Simulation summary

Crystal & System & Theory & Remark & XPS chemical shift of S 2p3/2 vs. S bonded to 2 H in H$_{2}$S(g) (adsorbate-free surface work function added) [eV] \\
\hline
bare Ru(0001) & S atom (bonded to 3 Ru of the surface) of reacted H2S (split into S (on Ru) and 2 × H (on Ru)), coverage 0.99 per nm² & RPBE ΔSCF on r2SCAN+rVV10 geometries & not checked against measurements; other products may be lower & -3.80 \\